Computed values

BeCl₃Rb (Cmc2₁), neutral H interstitial (Hᵢ), 30-atom host supercell, chemical potentials taken from the elemental phases by r2SCAN -> formation enthalpy 2.34 eV
Hf3ZrMn2GaSb2 (Amm2) by r2SCAN (remark: not the ground state) -> electronic density of states near the Fermi level (within about 0.4 eV) 0.516 states/eV per atom, spin polarisation of the electronic states near the Fermi level 6.73 %, Voigt–Reuss–Hill shear modulus 34.94 GPa, Hill-averaged Young's modulus 93.10 GPa, highest Gamma-point phonon wavenumber of the calculated cell 279.3 cm⁻¹, highest spin moment of any atom 4.113 Bohr magnetons
V3C2 (Cmcm), (010) surface, 13.9 Å film by r2SCAN -> computed energy band gap 0.00 eV
Au₂KRbS₂ (Amm2), P substituting for S (PS) (6-fold site), 1-in-8 replacement by SOGGA (remark: doubtful: it relaxed to a cell whose proportions differ from the given one's by over 8%) -> total magnetic moment per cell 0.999 Bohr magnetons, highest spin moment of any atom 0.240 Bohr magnetons